ZnCd2Pt (No. 123), [001] axis strained uniaxially by +1% by optB88-vdW => cell volume per atom 18.7 Å³ per atom
HfSi7C8 (P3m1) by B3LYP => theoretical band-gap energy 2.32 eV
ZrSiC2 (No. 186) by GGA-PBE => cell volume per atom 13.5 Å³ per atom
Al3GaN2As2 (Fmm2) by vdW-DF-C09 => electronic DOS in a window of about ±0.2 eV centered on the Fermi energy 0.157 states/eV per atom
SnInNi6 (No. 123) by BLYP => heat of formation -0.03 eV/atom
Bi3Sb3Te4Se2 (No. 156) by GGA-PBE => theoretical lowest direct bandgap 0.295 eV
SnSi5C4Ge2 (No. 8) by r²SCAN => electronic DOS in a window of about ±0.4 eV centered on the Fermi energy 0.075 states/eV per atom
In7N2P3As2 (No. 8) by GGA-PBEsol => a 13.29 Å, b-axis lattice constant 4.021 Å, cell length c 11.96 Å, density 5.609 g/cm³, average nearest-neighbor distance ⟨dNN⟩ 2.389 Å, angle β between the conventional lattice vectors a and c 94.94 degrees
Al2YScO6 (No. 123) by GGA-PBEsol => conduction-band effective mass 0.66 m_0
wurtzite silicon carbide, shear strain of +1.5% between the [1-100] and [0001] directions by GGA-PBE => hole effective mass mh* harmonically averaged over directions 0.695 m_0, elastic strain energy 1.119 meV per atom, shear stress σs 2.274 GPa; vs expt.: unstrained SiC (4H, P63mc): hole mass 1 m_e (density-of-states)
Sn2HfSiO8 (No. 47), biaxial ε∥ = +1%, (001) plane by GGA-PBE => hole effective mass mh* harmonically averaged over directions 2.164 m_0
TaNbSe5 (P1) by MACE-MPA-0+D3(BJ) (machine-learned potential) (remark: without LO-TO splitting) => maximum zone-center phonon frequency (no LO-TO splitting) 268 cm^-1